Computed values

According to r²SCAN with the gap of HSE06, with independent particles, BaSr2SbN (#194) has an extinction coefficient k of the film at 248 nm of 2.24 and an optical constant n of the film at a wavelength of 248 nm of 1.99.